DFT results

According to DFT (r2SCAN), Ta₂V₃N₅ in P6̄m2 has a formation energy per atom of -1.3 eV per atom.
At the DFT (PBEsol) level, Ti₄SiGe₃Te₄ in I4̄2m shows a V/N of 19 Å³ per atom.
At the MACE-MPA-0 (machine-learned potential) level, TiNiGe in Pnma shows a min. optical phonon freq. at Γ (imag. as negative) of 85.73 cm-1.
According to DFT (PBEsol), PdAlSb in F-43m (on the lattice of NiAlSb) has an electronic density of states near the Fermi level (within about 0.2 eV) of 0.247 states/eV per atom and an average band velocity magnitude at EF of 7.775 10⁵ m/s.
According to WC, Fr₂MoAgI₆ in Fm3̄m has a magnetization M of 0.3 μB/atom.
At the AM05 level, Mg₂BiS in R3̄m shows a theoretical band gap of 0.0 eV.
According to DFT (PBEsol), Pb4Se2TeS in Cm has a formation energy per atom of -0.5 eV per atom.
At the hybrid DFT (HSE06) level, CsIrO₂ in P3̄m1 (remark: without LO-TO splitting) shows a highest-frequency Γ mode without LO–TO splitting of 517 cm-1.